First-principles data

Calculations on defect chalcopyrite cadmium gallium selenide with DFT-PBEsol yield a mh* (harmonic average over directions) of 0.270 mₑ.

Calculations on NaAgH2S2 (Pccm) with mBJ (remark: doubtful) yield a mh* (harmonic average over directions) of 2.442 mₑ.

Calculations on AlGaO3 (R-3) (+1.5% biaxial strain in the (0001) plane) with DFT-PBEsol yield a mh* (harmonic average over directions) of 1.557 mₑ, an E_strain of 6.057 meV atom⁻¹ and an average in-plane stress (tensile positive) of 7.292 GPa.

With DFT-r2SCAN, we obtain for a 2D sheet of stannous oxide (remark: doubtful) a mh* (harmonic average over directions) of 1.116 mₑ.

Calculations on Au3PS3 (R3c) with AM05 yield a mh* (harmonic average over directions) of 1.157 mₑ.

With DFT-PBE, we obtain for LaY2LuO6 (Cm) ((100) in-plane biaxial strain of +1.5%) (remark: doubtful) a mh* (harmonic average over directions) of 2.886 mₑ.

Calculations on HZO (P2_1/m) with DFT-PBEsol (remark: doubtful) yield a mh* (harmonic average over directions) of 1.832 mₑ.

Calculations on W2MoO9 (P-3m1) (uniaxial [0001] strain of -0.8%) with DFT-PBE (remark: doubtful: the gap is so narrow that the bands may be inverted) yield a mh* (harmonic average over directions) of 1.691 mₑ.

With DFT-PBE, we obtain for Hf2ZrTiS8 (P-42m) (at 10 GPa) (remark: doubtful) a mh* (harmonic average over directions) of 1.032 mₑ.

Calculations on Ga5AlP2As4 (R3) (pressurized to 6 GPa) with DFT-PBEsol yield a mh* (harmonic average over directions) of 0.228 mₑ.

With DFT-PBEsol, we obtain for hexagonal lanthana (P-3m1) ((10-10) in-plane biaxial strain of +1.5%) a mh* (harmonic average over directions) of 1.475 mₑ, an E_strain of 2.422 meV atom⁻¹ and an average in-plane stress (tensile positive) of 1.736 GPa.

Calculations on Pb2AlNbO6 (Pmm2) with DFT (LDA) yield a mh* (harmonic average over directions) of 0.449 mₑ.

Calculations on Fe2Ga3Al3 (P2/m) with DFT-PBE (remark: doubtful: the gap is so narrow that the bands may be inverted) yield a mh* (harmonic average over directions) of 0.965 mₑ.

With DFT-PBE, we obtain for HgZn4Se4Te (Imm2) (+2.4% equibiaxial strain in (001), other strain components zero) (remark: doubtful: the gap is so narrow that the bands may be inverted) a mh* (harmonic average over directions) of 0.094 mₑ.

Calculations on K2Sn2AsSb (P3m1) with PW91 (remark: doubtful: the gap is so narrow that the bands may be inverted) yield a mh* (harmonic average over directions) of 0.333 mₑ.

With revPBE, we obtain for MgZn3S3Se (Pm) a mh* (harmonic average over directions) of 0.430 mₑ.

With DFT-PBEsol, we obtain for Zn3WN4 (Pmn21) (-3.6% biaxial strain in the (100) plane, other dimensions held) a mh* (harmonic average over directions) of 1.368 mₑ, an E_strain of 39.15 meV atom⁻¹ and an average in-plane stress (tensile positive) of -15.23 GPa.

Calculations on BaCaZr2O6 (Amm2) with DFT-PBE (remark: doubtful) yield a mh* (harmonic average over directions) of 1.880 mₑ.

With DFT-PBE, we obtain for CsCl-type thallium(I) bromide a mh* (harmonic average over directions) of 0.322 mₑ. In the lab, TlBr (Pm-3m) shows a hole mass of 0.7 m_e (cubic, polaron).

Calculations on BeZnS2 (P-6m2) with DFT-PBEsol yield a mh* (harmonic average over directions) of 0.531 mₑ.

With DFT-PBEsol, we obtain for Cd5Hg2S7 (R3m) a mh* (harmonic average over directions) of 0.160 mₑ.

Calculations on CSi5N8 (F-43m) with GFN1-xTB (tight binding) yield a mh* (harmonic average over directions) of 0.954 mₑ, a Hill-averaged shear modulus GH of 203.6 GPa, a VRH Young's modulus of 490.4 GPa, a single-crystal elastic constant C11 of 530.1 GPa and a single-crystal elastic constant C12 of 149.3 GPa.

With rev-vdW-DF2, we obtain for W3MoSe6Te2 (P3m1) (+1.5% equibiaxial strain in (0001), other strain components zero) a mh* (harmonic average over directions) of 0.865 mₑ.

Calculations on In2GaYN4 (Pm) with GLLB-SC (remark: doubtful) yield a mh* (harmonic average over directions) of 0.452 mₑ.